DFT-HSE06 run on Ge4Se3S (P-1, triclinic), Ga on the Ge site (Ga_Ge), chemically ordered alloy, 2i lattice site, coordination shell of 1 S and 2 Se with mean radius 2.53 Å finished: nearest-neighbour Ga–S distance, charge state +1 = 2.22 Å, magnitude of the Ga displacement from its lattice site for defect charge +1 = 0.88 Å, nearest-neighbour Ga–S distance, charge state 0 = 2.40 Å, magnitude of the Ga displacement from its lattice site for defect charge 0 = 0.12 Å, nearest-neighbour Ga–S distance, charge state -1 = 2.60 Å, magnitude of the Ga displacement from its lattice site for defect charge -1 = 0.21 Å